compound; system; theory; remark; result
α-cristobalite SiO₂(101) slab bearing 4.9 single silanols (≡Si-OH) per square nanometer of surface; "band of the bend of OH bonded to Si (mixed with the Si-O stretch of OH bonded to Si; motion of the slab's own bonds; the higher in wavenumber of 2 such; one mode per cell) at the reacting site after the step Hf-O-H* + TiCl4 → Hf-O-TiCl3* + HCl (earlier: HfCl4 binds at O-H and loses Cl as HCl, then H2O replaces the grafted group's Cl with OH, releasing HCl (three times)), 1.6 nm² supercell"; r2SCAN+rVV10; "not checked against measurements; the product may have lower forms"; I_IR per cell (E ⊥ surface) 14 km/mol
(0001)-oriented β-Si₃N₄ with 6.0 NH₂ and 6.0 NH surface species per nm²; "band of the antisymmetric Hf-N stretch of NH2 bonded to Hf (mixed with the rock of NH2 bonded to Hf; one mode per cell) at the reacting site after the step N-Hf(NH2)(NEtMe)2* + NH3 → N-Hf(NH2)2(NEtMe)* + HNEtMe (earlier: Hf(NEtMe)4 binds at N-H and loses NEtMe as HNEtMe, then NH3 replaces the grafted group's NEtMe with NH2, releasing HNEtMe), 1.5 nm² supercell"; r2SCAN+rVV10; "not checked against measurements; the product may have lower forms; less sure, as it couples to atoms that were held"; I_IR per cell (E ⊥ surface) 0.0 km/mol
hydroxyl-terminated monoclinic HfO₂(1̄11) with 2.3 terminal and 2.3 bridged OH per nm²; band of the bend of OH bonded to Hf (one mode per cell) at the reacting site before the step O-H* + TiCl4 → O-TiCl3* + HCl, 1.3 nm² supercell; rev-vdW-DF2; not checked against measurements; I_IR per cell (E ⊥ surface) 20 km/mol
otherwise H-covered Si(110); band of the Si-H stretch of SiH bonded to three Si (4 modes per cell) beside the reacting site before the step BCl3(g) → BCl2* + Cl* (at two bonded surface atoms (bare Si and bare Si)), 1.3 nm² cell; PBEsol; "not checked against measurements; rough, from few k-points"; total in-plane IR intensity per cell (both components added) 290 km/mol